First-principles data

* SrGeN2 (space group I-42d): GGA-PBEsol electron effective mass 0.28 m_e
* RbAlPH (space group P63mc, no. 186): HSE03 electron effective mass 0.42 m_e
* MgCN2 (space group I-42d, no. 122): mBJ electron effective mass 0.79 m_e
* K2MgSnTe4 (space group I-42m, no. 121): SOGGA electron effective mass 0.30 m_e
* FeWO4Cl (space group P4/nmm, no. 129): r²SCAN (remark: not the ground state; doubtful) electron effective mass 1.62 m_e
* Zn5Se3Te2 (space group R3m, no. 160): r²SCAN electron effective mass 0.12 m_e
* AcCuF6 (space group R-3m, no. 166): r²SCAN electron effective mass 1.39 m_e
* Sr5N2S2 (space group C2/m, no. 12): DFT-LDA electron effective mass 0.27 m_e
* In2Ga2Al2AsSb5 (space group P1, no. 1): r²SCAN electron effective mass 0.05 m_e
* PbHg4Se5 (space group Imm2, no. 44): HISS electron effective mass 0.57 m_e
* Pb2HgS3 (space group C2/m, no. 12): GGA-PBEsol electron effective mass 0.20 m_e
* Ag2SnS2Te (space group Cmc21, no. 36): r2SCAN+rVV10+SOC electron effective mass 0.10 m_e
* La4HfTi2O12 (space group R-3, no. 148): GGA-PBEsol electron effective mass 1.69 m_e
* SnLaBiPbO6 (space group R3, no. 146): r²SCAN electron effective mass 0.73 m_e
* InCrO3 (space group R-3, no. 148): r²SCAN electron effective mass 0.35 m_e
* CdMn2Br6 (space group C2/m, no. 12): rev-vdW-DF2 (remark: doubtful) electron effective mass 1.78 m_e